CCSD(T)//ωB97X-D3(BJ) gives the vapor-phase conversion of PtHF5 and AlH3 into PtH2F4 and AlH2F by exchange of ligands (remark: not checked against measurements; a large T1 diagnostic; a species has a lower, rearranged form; strong spin-orbit coupling is left out) a ΔH of reaction at 298 K of -700.2 kJ/mol. r²SCAN-D4//ωB97X-D3(BJ) gives the gas-phase abstraction TaH3Cp2 + Br → TaH2Cp2 + HBr (remark: the same calculation in ωB97M-V missed its lab check on transition metals' reaction enthalpies; strong spin-orbit coupling is left out) a ΔH of reaction at 298 K of -104.9 kJ/mol. PBE0-D3(BJ)//ωB97X-D3(BJ) gives the gas-phase abstraction Sn(CH3)4 + NH2 → Sn(CH2)(CH3)3 + NH3 a ΔH of reaction at 298 K of -18.4 kJ/mol. r²SCAN-D4//ωB97X-D3(BJ) predicts that the gas-phase oxidative addition Ru(CO)3 + HF → RuHF(CO)3 (remark: the same calculation in ωB97M-V missed its lab check on transition metals' reaction enthalpies) has a ΔH of reaction at 298 K of -151.9 kJ/mol. ωB97M-V//ωB97X-D3(BJ) predicts that the gas-phase protonolysis of CpTa(CO)4 by PH3, giving Ta(PH2)(CO)4 and CpH (remark: this method missed its lab check on transition metals' reaction enthalpies) has a ΔH of reaction at 298 K of 229.5 kJ/mol, a Gibbs free energy of reaction at 100 °C and 1 bar of 218.4 kJ/mol, a Gibbs free energy of reaction at 200 °C and 1 bar of 215.0 kJ/mol, a Gibbs free energy of reaction at 300 °C and 1 bar of 211.6 kJ/mol and a Gibbs free energy of reaction at 400 °C and 1 bar of 208.2 kJ/mol. r²SCAN-D4//ωB97X-D3(BJ) predicts that the gas-phase addition VOCl3 + BCl3 → V(BCl2O)Cl4 (remark: not checked against measurements) has a ΔH of reaction at 298 K of 15.7 kJ/mol. CCSD(T)//ωB97X-D3(BJ) predicts that Cu(Me-amd) + H → Cu(CH3NC(CH2)NCH3) + H2 in the gas phase (Me-amd: N,N'-dimethylacetamidinate) (remark: the same calculation in ωB97M-V missed its lab check on transition metals' reaction enthalpies) has a ΔH of reaction at 298 K of -31.9 kJ/mol. PW6B95-D3(BJ)//ωB97X-D3(BJ) gives the gas-phase silylation RhCl3 + SiH2Cl2 → Rh(SiHCl2)Cl2 + HCl (remark: not checked against measurements; a ground state's spin is unsure) a ΔH of reaction at 298 K of -91.1 kJ/mol. ωB97M-V//ωB97X-D3(BJ) gives the gas-phase protolysis Nb(CH3O)5 + N2H4 → Nb(NH2NH)(CH3O)4 + CH3OH (remark: this method missed its lab check on transition metals' reaction enthalpies) a ΔH of reaction at 298 K of 26.8 kJ/mol, a Gibbs free energy of reaction at 100 °C and 1 bar of 30.4 kJ/mol, a Gibbs free energy of reaction at 200 °C and 1 bar of 30.7 kJ/mol, a Gibbs free energy of reaction at 300 °C and 1 bar of 30.8 kJ/mol and a Gibbs free energy of reaction at 400 °C and 1 bar of 30.7 kJ/mol. PBE0-D3(BJ)//ωB97X-D3(BJ) predicts that the insertion reaction Nb(CH3)3Cl2 + SiF2 → Nb(SiClF2)(CH3)3Cl in the gas phase (remark: the same calculation in ωB97M-V missed its lab check on transition metals' reaction enthalpies) has a ΔH of reaction at 298 K of -108.8 kJ/mol. PW6B95-D3(BJ)//ωB97X-D3(BJ) gives the gas-phase conversion of InF3 to In(CH3CH2O)F2 via protonolysis by CH3CH2OH with release of HF a ΔH of reaction at 298 K of 16.1 kJ/mol. PW6B95-D3(BJ)//ωB97X-D3(BJ) gives the vapor-phase conversion of Sn(CH3)4 and GeH4 into SnH(CH3)3 and GeH3CH3 by exchange of ligands (remark: not checked against measurements) a ΔH of reaction at 298 K of -3.1 kJ/mol.